DFT results

1. Li–O center in Ga$_{21}$In$_{15}$N$_{36}$ (layer thickness 4 nm): HSE06 configuration-coordinate curves, with band edges from PBE+U shifted to HSE06 capture barrier for electrons 0.125 eV
2. Ba–O in 8 nm of Al1Ga18In17N36: HSE06 configuration-coordinate curves, with band edges from PBE+U shifted to HSE06 capture barrier for electrons 0.180 eV
3. Ga$_{17}$In$_{19}$N$_{36}$:Ca (20 nm thick): HSE06 configuration-coordinate curves, with band edges from PBE+U shifted to HSE06 capture barrier for electrons 0.174 eV